Simulation summary

- CoCl2(10-14), reaction Co(CH3)* + Cl* + CH4(g) → Co(CH3)2* + HCl(g) at a top Co atom (originally bonded to 5 Cl), 1.49 nm² cell: RPBE//r²SCAN+rVV10 (remark: not checked against measurements; another spin state is close in energy; its electronic state is in doubt) reaction energy of the ligand's uptake 1.01 eV